Ti3MoCu2 [P4/mmm] was studied in WC (remark: doubtful: it includes the strain energy of another functional's geometry), where its formation energy from the elements equals -0.09 eV/atom. Within DFT (PBEsol), ordered InP0.4As0.6 [I-4m2] is found to have a formation energy from the elements of -0.19 eV/atom. Within DFT-LDA, CdZn3Se2Te2 [Cm] is found to have a formation energy from the elements of -0.37 eV/atom. Nb2Zn [I4/mcm] was studied in PET-OMat-S (machine-learned potential), where its formation energy from the elements equals 0.04 eV/atom. LiIn2SbTe2 [I-4m2] was studied in HSE06 hybrid DFT, where its formation energy from the elements equals -0.58 eV/atom. Within rVV10, Mg3Pt2ZnSi2 [P3m1] is found to have a formation energy from the elements of -0.49 eV/atom. LiCuS [P63/mmc] was studied in vdW-DF2, where its formation energy from the elements equals -0.83 eV/atom. Within rVV10, Pb3TeSe8 [R-3m] is found to have a formation energy from the elements of -0.05 eV/atom. Within r2SCAN meta-GGA, silver indium sulfide [Pmn21] is found to have a formation energy from the elements of -0.51 eV/atom. Within DFT-LDA, ordered GeS0.5Se1.5 [Pm] (remark: doubtful: it includes the strain energy of another functional's geometry) is found to have a formation energy from the elements of -0.19 eV/atom. RuCuGaAl [F-43m] was studied in optB88-vdW, where its formation energy from the elements equals -0.24 eV/atom. Within HSE06 hybrid DFT, BaSrO2 [P4/mmm] is found to have a formation energy from the elements of -2.61 eV/atom. CaAu3B [P4mm] was studied in HSE06 hybrid DFT, where its formation energy from the elements equals -0.28 eV/atom. Within r2SCAN meta-GGA, SrTiPt2Ga [I-4m2] is found to have a formation energy from the elements of -0.90 eV/atom. Sc6BiAs2Se3 [C2/m] was studied in DFT (PBEsol), where its formation energy from the elements equals -1.44 eV/atom. Sc3Pt2Ga [P4/mmm] was studied in vdW-DF-C09, where its formation energy from the elements equals -1.08 eV/atom. Within SCAN, Al5P3O3 [Pmm2] is found to have a formation energy from the elements of -1.69 eV/atom. TaAuZn2 [Fm-3m] was studied in WC, where its formation energy from the elements equals 0.14 eV/atom. W2IrRh [Cmmm] was studied in BLYP, where its formation energy from the elements equals -0.23 eV/atom. Within r2SCAN meta-GGA, Al4NAs2P [P3m1] is found to have a formation energy from the elements of -0.60 eV/atom. Ti5Pt3 [Im-3m] was studied in PET-OMAD-S (machine-learned potential), where its formation energy from the elements equals -0.72 eV/atom. Within r2SCAN meta-GGA, HfZrMoAu [P4mm] is found to have a formation energy from the elements of -0.38 eV/atom. RbMgP3O6 [R3] was studied in r2SCAN meta-GGA, where its formation energy from the elements equals -2.07 eV/atom. YAu2Si2 [I4/mmm] was studied in BEEF-vdW, where its formation energy from the elements equals -0.48 eV/atom. Within DFT (PBEsol), LiTi2Ir3 [P4/mmm] is found to have a formation energy from the elements of -0.73 eV/atom. MgCd3S2Se2 [R3m] was studied in DFT (PBEsol), where its formation energy from the elements equals -0.78 eV/atom. Ti3Cu [P4/mmm] was studied in DFT-LDA (remark: doubtful: it includes the strain energy of another functional's geometry), where its formation energy from the elements equals -0.05 eV/atom. Within DFT (PBEsol), Y4Fe4B3C [I4mm] (remark: doubtful: it relaxed to a cell whose proportions differ from the given one's by over 8%) is found to have a formation energy from the elements of -0.41 eV/atom. Within PET-OMAD-S (machine-learned potential), ScNbV2P2 [I4mm] is found to have a formation energy from the elements of -1.05 eV/atom. Within RPA@r²SCAN, CaAuO2 [C2/m] (remark: doubtful: it includes the strain energy of another functional's geometry) is found to have a formation energy from the elements of -1.66 eV/atom. Within optB88-vdW, Ti6PdSn2 [P-62m] (remark: doubtful: it includes the strain energy of another functional's geometry) is found to have a formation energy from the elements of -0.24 eV/atom. CaNiZn4 [P-6m2] was studied in DFT-LDA (remark: doubtful: it includes the strain energy of another functional's geometry), where its formation energy from the elements equals -0.26 eV/atom.